Simulation summary

* Cs₂LiBiCl₆ (Fm3̄m): r²SCAN0 calculated largest Eg near the Fermi energy 5.687 eV, calculated gap between the highest occupied and lowest unoccupied levels 5.687 eV